DFT results

* MgCd3S4 in P-43m, -2.4% biaxial strain in the (001) plane: DD-PBE0 computed bandgap 2.95 eV
* Al₄InP₃As₂ in R3m: DD-r²SCANH computed bandgap 2.10 eV
* V₂Na₂Br₅Cl in Amm2: hybrid DFT (HSE06) (remark: not the ground state) computed bandgap 2.74 eV
* In₂NP in Pmc2₁: hybrid DFT (HSE06) computed bandgap 0.25 eV